{"formula": "SbO2(OH)·H2O", "sg": "Pc, #7", "xc": "r2SCAN+D4", "formation energy from the elements [eV/atom]": -1.2}
{"formula": "In10Ga4Se21", "sg": "P31c", "xc": "r2SCAN+rVV10", "formation energy from the elements [eV/atom]": -0.7}
{"formula": "Cs2Ge3Te4", "sg": "P-3, #147", "xc": "r2SCAN+rVV10", "formation energy from the elements [eV/atom]": -0.4}
{"formula": "CuHg2", "sg": "Immm", "xc": "r²SCAN", "formation energy from the elements [eV/atom]": 0.2}
{"formula": "Lu3Nb2WO12", "sg": "P-1, #2", "xc": "r²SCAN", "formation energy from the elements [eV/atom]": -3.2}
{"formula": "Ti(IO3)4", "sg": "P-1", "xc": "r2SCAN+rVV10", "formation energy from the elements [eV/atom]": -0.9}
{"formula": "MnFeVSb2(PO4)6", "sg": "R3, #146", "xc": "r2SCAN+U", "formation energy from the elements [eV/atom]": -2.3}
{"formula": "SrLaMgAsO6", "sg": "R3, #146", "xc": "r²SCAN", "formation energy from the elements [eV/atom]": -2.8}
{"formula": "Ru3IrTe8", "sg": "R-3, #148", "xc": "r²SCAN", "formation energy from the elements [eV/atom]": -0.4}
{"formula": "Cu8Sn", "sg": "I4/mmm", "xc": "r²SCAN", "formation energy from the elements [eV/atom]": 0.0}
{"formula": "Nb2CSe2", "sg": "R-3m", "xc": "r2SCAN+rVV10", "formation energy from the elements [eV/atom]": -0.9}
{"formula": "CuTcO4", "sg": "I4_1/a, #88", "xc": "r2SCAN+U", "formation energy from the elements [eV/atom]": -1.3}
{"formula": "Ba8Ta16PoO24(PO3)(PO4)15", "sg": "R3, #146", "xc": "r²SCAN", "formation energy from the elements [eV/atom]": -2.9}
{"formula": "InBO3", "sg": "Cmcm, #63", "xc": "r2SCAN+rVV10", "formation energy from the elements [eV/atom]": -2.3}
{"formula": "W24AsN47", "sg": "P1, #1", "xc": "r2SCANh", "formation energy from the elements [eV/atom]": -0.2}
{"formula": "SrV6O15", "sg": "P1, #1", "xc": "r2SCAN+U", "formation energy from the elements [eV/atom]": -2.5}
{"formula": "RbAlTi3O8", "sg": "Cm", "xc": "r²SCAN", "formation energy from the elements [eV/atom]": -3.2}
{"formula": "NiZrTe", "sg": "P4/nmm, #129", "xc": "r²SCAN", "formation energy from the elements [eV/atom]": -0.5}
{"formula": "CsSc3Rh2Sn", "sg": "I4/mmm", "xc": "r²SCAN", "formation energy from the elements [eV/atom]": -0.7}
{"formula": "Ca3Hf7C7O3", "sg": "P4/mmm", "xc": "r²SCAN", "formation energy from the elements [eV/atom]": -1.7}
{"formula": "Mn2Fe3Ga3", "sg": "Pmmm", "xc": "r²SCAN", "formation energy from the elements [eV/atom]": -0.1}
{"formula": "U4Zr5C9", "sg": "P-3m1, #164", "xc": "r²SCAN", "formation energy from the elements [eV/atom]": -0.7}
{"formula": "GaTh2Hf3N3", "sg": "Cmcm, #63", "xc": "r²SCAN", "formation energy from the elements [eV/atom]": -1.4}
{"formula": "Hf3TaVSi3N", "sg": "P-31m, #162", "xc": "r²SCAN", "formation energy from the elements [eV/atom]": -1.1}